{"compound": "IrF₅* → IrF₄* + F* on Ir(111)", "method": "RPBE//rev-vdW-DF2", "remark": "further bonds break past the saddle", "forward activation barrier from the adsorbed reactant [eV]": 0.43}
{"compound": "CH₃C(CH₂)N* → CH₃C(CH)N* + H* on Mo(321)", "method": "optB88-vdW//rev-vdW-DF2", "remark": "the same calculation in rev-vdW-DF2 missed its lab check", "forward activation barrier from the adsorbed reactant [eV]": 0.50}
{"compound": "splitting of CH₂C(O)CHCC* into co-products CCCHCO* and CH₂* on the (101̄1) face of ruthenium", "method": "r2SCAN+rVV10//rev-vdW-DF2", "remark": "the same calculation in rev-vdW-DF2 missed its lab check", "forward activation barrier from the adsorbed reactant [eV]": 1.06}
{"compound": "splitting of CCHC(O)CHC* into co-products CCHCO* and CHC* on the (211) face of rhodium", "method": "r2SCAN+rVV10//rev-vdW-DF2", "remark": "the same calculation in rev-vdW-DF2 missed its lab check; the slab's lower magnetic state isn't used", "forward activation barrier from the adsorbed reactant [eV]": 0.51}
{"compound": "surface step cyclo[CH₂CH₂CH₂CH₂CH₂]* → cyclo[CH₂CH₂CH₂CH₂CH]* + H* on the Ni-terminated δ-Ni₂Si(100) surface, axes b < a < c", "method": "RPBE//rev-vdW-DF2", "forward activation barrier from the adsorbed reactant [eV]": 1.07, "apparent activation barrier, referenced to the gas-phase reactant [eV]": 1.17}
{"compound": "SiFI₂* dissociation to SiI₂* and F* on C54-phase TiSi₂(131) with mixed Si/Ti termination (indexed with a < b < c)", "method": "rev-vdW-DF2", "remark": "this method missed its lab check; the barrier may be far too high, as the path may not begin at the reactant's lowest pose; further bonds break past the saddle", "forward activation barrier from the adsorbed reactant [eV]": 0.51}
{"compound": "WOF₂* → WF₂* + O* on W(110)", "method": "rev-vdW-DF2", "remark": "this method missed its lab check; the barrier may be too low, as DFT didn't follow the whole path", "forward activation barrier from the adsorbed reactant [eV]": 0.33, "apparent activation barrier, referenced to the gas-phase reactant [eV]": -4.31}
{"compound": "reaction Ti(CH3)2Cp2* → Ti(CH3)Cp2* + CH3* on Al-terminated Al3Ti(110)", "method": "optB88-vdW//rev-vdW-DF2", "remark": "the same calculation in rev-vdW-DF2 missed its lab check; it probably has a faster way to split; an earlier saddle may be higher", "forward activation barrier from the adsorbed reactant [eV]": 0.22, "apparent activation barrier, referenced to the gas-phase reactant [eV]": -0.52}
{"compound": "the reaction Ta(CH3O)N* → Ta(CH3O)* + N* on N-terminated ε-TaN(10-11)", "method": "optB88-vdW//rev-vdW-DF2", "remark": "the same calculation in rev-vdW-DF2 missed its lab check; the saddle has no imaginary mode on a rigid slab", "forward activation barrier from the adsorbed reactant [eV]": 1.24}
{"compound": "surface decomposition of SiH₂Cl₂* to SiH₂Cl* + Cl* on the Si termination of Mo₅Si₃(110)", "method": "RPBE//rev-vdW-DF2", "remark": "it probably has a faster way to split", "forward activation barrier from the adsorbed reactant [eV]": 1.19, "apparent activation barrier, referenced to the gas-phase reactant [eV]": 0.72}
{"compound": "cleavage of iodine from surface-bound SiBr₂I, with SiBr₂ and I both staying adsorbed, on tetragonal MoSi₂(112) terminated by silicon", "method": "rev-vdW-DF2", "remark": "this method missed its lab check; the saddle is mainly another motion than the bond's breaking", "forward activation barrier from the adsorbed reactant [eV]": 0.03}
{"compound": "WSi₂(112) surface reaction cyclo[CH₂CH₂CH₂CH₂CHCH]* → cyclo[CH₂CH₂CH₂CHCHCH]* + H* (tetragonal crystal structure, silicon termination)", "method": "optB88-vdW//rev-vdW-DF2", "remark": "the same calculation in rev-vdW-DF2 missed its lab check", "forward activation barrier from the adsorbed reactant [eV]": 0.64, "apparent activation barrier, referenced to the gas-phase reactant [eV]": -0.73}